Compound  Symmetry  System  Method  Result
SrAg2Al2  P4/nmm  (110) surface plane, 6.6 Å film  PET-OMat-S (machine-learned potential)  γ_surf 0.7 J/m2
Mn2Co3Ge  P-3m1  (10-10) surface plane, 3.5 Å film  DFT (r2SCAN)  average DOS within approximately ±0.2 eV of the Fermi level 0.658 states/eV per atom; spin polarization ratio near the Fermi energy -55.71 %; largest atomic spin magnetic moment 3.967 μ_B